Simulation summary

DFT-r2SCAN run on ScCuGa2 (space group Cmcm), Au substituting for Cu, 1 in 8 finished: lattice constant a = 4.126 Å, lattice constant b = 9.744 Å, lattice constant c = 6.401 Å, mean distance from the doped site to its 9 nearest neighbours = 2.732 Å, change in volume per atom = 1.419 %
DFT-r2SCAN run on HfAuIn (space group I4/mmm) finished: formation energy = -0.4 eV/atom
DFT-HSE06 run on Zr₅Ge₃O (space group P3̄1m), substitutional Hf impurity at the Zr site (8-fold site), 1 out of 30 finished: substitution energy = 0.2 eV
DFT-PBEsol run on B2 VTc (1 1 0) surface, t_film = 8.5 Å finished: surface energy = 3.3 J/m2
AM05 run on Ti₄InN₂S (space group P6̄m2), neutral S-site vacancy, 32 atoms per supercell finished: density of states within about 0.4 eV of the Fermi level = 0.569 states/eV per atom
DFT-PBEsol run on MgSc₆Cu₅ (space group Cmmm) finished: elastic Debye temperature = 350.5 K
LDA (VWN) run on MgTaOs₂ (space group P4/mmm) finished: density of states within about 0.4 eV of the Fermi level = 0.630 states/eV per atom
PET-OMAD-S (machine-learned potential) run on Ba₂AuCu (0 1 0) surface (space group Amm2), t_film = 6.8 Å finished: surface energy = 0.6 J/m2
DFT-PBEsol run on monoclinic BaBiO3 (space group C2/m), C substituting for O (3-fold site), 16.7% C finished: density of states within about 0.4 eV of the Fermi level = 0.380 states/eV per atom
rVV10 run on PbCdSn2Se4 (space group Pm), neutral Sn interstitial, 32-atom cell, from the pure elements finished: formation energy = 1.0 eV
vdW-DF run on TiFeCoGa (space group F4̄3m), neutral antisite Fe on the Co sublattice, 32-site supercell, all Δμ = 0 relative to the elemental phases (remark: doubtful: it includes the strain energy of another functional's geometry) finished: formation energy = 0.4 eV
DFT-r2SCAN run on Ba₂Pd₆GaAs (space group R3̄m), neutral Ga self-interstitial, 30 atoms per supercell finished: largest shift of a host atom = 1.279 Å
WC run on YSc₂Al (space group P4/mmm) finished: density of states within about 0.4 eV of the Fermi level = 1.228 states/eV per atom
HISS run on ZrAuGa (space group P-6m2), (11-20) surface, 4.3 Å film finished: density of states within about 0.2 eV of the Fermi level = 0.808 states/eV per atom
DFT-r2SCAN run on PdAu₆Cu (space group P4/mmm) finished: lattice constant a = 4.047 Å, lattice constant c = 8.047 Å
DFT-PBEsol run on sodium nickel dioxide (NaNiO₂) (space group P2₁/c), (0 1 0) slab, t_film = 4.5 Å finished: calculated band gap = 0.0 eV
DFT-r2SCAN run on Pb2TiNbO6 (space group P4/mmm) finished: lattice constant a = 4.003 Å, lattice constant c = 7.993 Å
r²SCAN+SOC run on Ba₂Pt₂In (0 1 0) surface (space group C2/c), t_film = 9.3 Å finished: density of states within about 0.2 eV of the Fermi level = 0.511 states/eV per atom
DFT-HSE06 run on Rb₂TaF₂Br₄ (1 1 0) surface (space group C2/m), t_film = 17.8 Å finished: work function = 3.8 eV
PBEsol+D3(BJ) run on ordered Si₀.₅Ge₀.₅S (space group Cm) (remark: doubtful: it includes the strain energy of another functional's geometry) finished: energy of mixing from SiS and GeS in the Cmc21 structure = 13.90 meV/atom
PBEsol+DMFT run on marcasite-type ruthenium dinitride finished: largest lasting moment of a d shell in the paramagnet = 0.140 μB, largest instantaneous moment of a d shell = 1.466 μB, mass enhancement of the quasiparticles = 1.195
DFT-r2SCAN run on In₃GaAl₂As₆ (space group Cm) finished: formation energy = -0.5 eV/atom
DFT-r2SCAN run on Fr₄RbBr₅ (0 1 0) surface (space group Immm), t_film = 14.5 Å finished: electron affinity = 1.3 eV
HISS run on SrTiF6 (space group R-3m), (11-20) surface, 10.7 Å film finished: electron affinity = 4.4 eV